Calculated properties

When a neutral In antisite on the Ga site in InGaMgO4 (space group R3m, no. 160) (28-atom host supercell, chemical potentials taken from the elemental phases) is calculated with PBE (remark: doubtful: it includes the strain energy of another functional's geometry), the ΔEf is 1.69 eV.

When a neutral Sb monovacancy (8-fold site) in AgTa2Sb3 (space group P-4m2, no. 115) (24-atom host supercell, chemical potentials taken from the elemental phases) is calculated with rVV10 (remark: doubtful: it includes the strain energy of another functional's geometry), the ΔEf is 1.59 eV.

We ran PET-OMat-S (machine-learned potential) on a neutral Se monovacancy (site 1 of 4) in ordered W0.25Mo0.75Se2 (space group P-6m2, no. 187) (36-atom host supercell, chemical potentials taken from the elemental phases) (remark: doubtful: it includes the strain energy of another functional's geometry) and found that its ΔEf is 3.01 eV.

We ran r²SCAN on a neutral Si interstitial in Zr2CSi (space group Pmc21, no. 26) (32-atom host supercell, chemical potentials taken from the elemental phases) (remark: doubtful: it includes the strain energy of another functional's geometry) and found that its ΔEf is 2.67 eV.

When a neutral C monovacancy (site 7 of 8) in SiC4 (space group R3m, no. 160) (40-atom supercell, Si-rich conditions) is calculated with rSCAN (remark: doubtful: it includes the strain energy of another functional's geometry), the ΔEf is 2.64 eV.

We ran WC on a neutral Ga-on-Zn antisite in spinel ZnGa2O4 (space group Fd-3m) (28-atom cell, from the pure elements) (remark: doubtful: it includes the strain energy of another functional's geometry) and found that its ΔEf is 1.13 eV.

When a neutral Nb monovacancy in BaSrNb2O6 (space group P4/mmm, no. 123) (30-atom host supercell, chemical potentials taken from the elemental phases) is calculated with PBEsol (remark: doubtful: it includes the strain energy of another functional's geometry), the ΔEf is 3.19 eV.

When a neutral F interstitial in Mo2SSe3 (space group P3m1) (24-atom cell, from the pure elements) is calculated with LDA (remark: doubtful: it includes the strain energy of another functional's geometry), the ΔEf is -0.83 eV.

We ran r²SCAN on a neutral F interstitial defect in 2H graphite (carbon) (36-atom host supercell, chemical potentials taken from the elemental phases) (remark: doubtful: it includes the strain energy of another functional's geometry) and found that its ΔEf is 0.51 eV.

When a neutral Se antisite on the Te site in HfSeTe (space group P3m1, no. 156) (27-atom host supercell, chemical potentials taken from the elemental phases) is calculated with PET-OMat-S (machine-learned potential) (remark: doubtful: it includes the strain energy of another functional's geometry), the ΔEf is -0.80 eV.

We ran r2SCAN+D3(BJ) on a neutral W antisite on the Mo site (site 2 of 3) in ordered W0.25Mo0.75S2 (space group Pmm2, no. 25) (24-atom host supercell, chemical potentials taken from the elemental phases) and found that its ΔEf is 0.20 eV.

We ran vdW-DF-cx on a neutral O interstitial defect in rock-salt tin(II) selenide (32-atom supercell, Sn-rich conditions) (remark: doubtful: it includes the strain energy of another functional's geometry) and found that its ΔEf is -0.75 eV.

We ran r2SCAN+rVV10 on a neutral Sn monovacancy in SnGe3SSe3 (space group Pm, no. 6) (32-atom host supercell, chemical potentials taken from the elemental phases) and found that its ΔEf is 1.90 eV.

We ran LDA on a neutral Al monovacancy in AlBN2 (space group P3m1, no. 156) (in-plane strain: -1% biaxial, plane: (0001), cell size: 36 atoms, μi = μi(pure element)) (remark: doubtful: it includes the strain energy of another functional's geometry) and found that its ΔEf is 8.20 eV.

When a neutral Bi antisite on the In site (next to 1 Bi and 3 P) in In2Al2P3Bi (space group Pm, no. 6) (32-atom host supercell, chemical potentials taken from the elemental phases) is calculated with PET-OMat-S (machine-learned potential), the ΔEf is 1.53 eV.

We ran r²SCAN on a neutral La monovacancy in lanthanum oxyselenide (space group P-3m1, no. 164) (30-atom host supercell, chemical potentials taken from the elemental phases) (remark: doubtful: it includes the strain energy of another functional's geometry) and found that its ΔEf is 12.19 eV.

When a neutral Ti antisite on the Nb site in TiNbCo4 (space group F-43m, no. 216) (24-atom host supercell, chemical potentials taken from the elemental phases) is calculated with MACE-MPA-0 (machine-learned potential), the ΔEf is -0.43 eV.

We ran PET-MAD-S 1.6 (machine-learned potential) on a neutral H interstitial defect in Pt2Al3 (space group P-3m1, no. 164) (30-atom supercell, Al-rich conditions) and found that its ΔEf is 0.68 eV.

When a neutral S vacancy in 2H-TaS2 (space group P63/mmc) (24-atom cell, Ta-rich) is calculated with PBE+D3(BJ), the ΔEf is 1.21 eV.

When a neutral Ga-on-Al antisite (site 1 of 3) in GaAlNAs (space group P3m1) (36-atom cell, from the pure elements) is calculated with optB88-vdW (remark: doubtful: it includes the strain energy of another functional's geometry), the ΔEf is 0.74 eV.

We ran r²SCAN on a neutral Si vacancy (site 4 of 5) in Si5C4Ge (space group Cm) (30-atom cell, from the pure elements) and found that its ΔEf is 4.26 eV.

We ran r²SCAN on a neutral Te vacancy (site 1 of 2) in Pb8SSe3Te4 (space group C2/m) (32-atom cell, from the pure elements) and found that its ΔEf is 2.44 eV.

When a neutral Y monovacancy in a sheet of yttrium sesquiselenide (35-atom supercell, Y-rich conditions) is calculated with MACE-MPA-0 (machine-learned potential), the ΔEf is 4.88 eV.

When a neutral Al interstitial in In2GaAl2P5 (space group Cm, no. 8) (30-atom host supercell, chemical potentials taken from the elemental phases) is calculated with LDA (remark: doubtful: it includes the strain energy of another functional's geometry), the ΔEf is 2.40 eV.